Calculated properties

We ran r2SCAN ΔSCF on r2SCAN+rVV10 geometries on a V atom (in C6H18N3V; bonded to 3 N, and to O of the surface) of the adsorbed product of the step O-H* + V(NMe2)4 → O-V(NMe2)3* + HNMe2 on OH-terminated α-cristobalite SiO₂(101) bearing 4.9 single Si–OH groups per square nanometer (θ = 0.61 nm⁻²) (remark: not checked against measurements; the product may have lower forms; about the mean of a spin-split line; less sure for a transition metal in a compound) and found that its V 2p3/2 CLS (ref. V bonded to O and 3 Cl in VOCl₃ gas) is -4.32 eV, its initial-state effect on the vanadium 2p3/2 binding-energy shift with respect to V bound to O and 3 Cl in gas-phase VOCl₃ is -3.19 eV and its ΔBE_final(V 2p3/2) vs. V bonded to O and 3 Cl in gas-phase VOCl₃ is -1.13 eV.
When an O atom (bonded to 1 Si at 1.60 Å and 1 P at 1.60 Å with an angle of 148°; bonded to the added P; 3.0 Å into the amorphous SiO2 from the interface) at a Si dangling bond (backed by three O) with P in place of the Si (charge 0; 4.3 Å into the amorphous SiO2 from the interface) in a stack of SiO2 on Si0.75Ge0.25(110) strained to Si is calculated with r2SCAN ΔSCF on HSE06 geometries (remark: atoms' shifts narrowly missed their lab check; one small model of the interface), the ΔBE(O 1s) vs. the interior mean of defect-free amorphous SiO₂ is -0.05 eV.
When iron at an interstitial site in α-Al₂O₃ (spin magnetic moments of 1 and 2 μB in charge states -1 and -2, respectively) is calculated with HISS (remark: one charge is never the lowest (negative U); the spin is unsure; a lower electronic state was found; from an extrapolated curve; such values missed their lab check), the ΔE_rel at q = -2, initial geometry q = -1 is 2.80 eV.
When an O atom (bonded to 2 In and 1 Ga; to 3 In and 1 Ga without the defect; 2.75 Å from the defect) at an O vacancy (charge +2; the missing O was bonded to 2 In, 1 Ga and 1 Zn; nearest metals Ga at 2.1 Å, Zn at 2.4 Å, In at 2.4 Å, In at 2.7 Å and Ga at 3.0 Å) in a-In–Ga–Zn–O with cation ratio In:Ga:Zn = 2:1:2 is calculated with LAK on r2SCAN geometries (remark: such values missed their lab check; a learned potential made the glass; includes a lasting rearrangement of the glass), the ¹⁷O NMR quadrupolar coupling parameter C_Q is 2.96 MHz.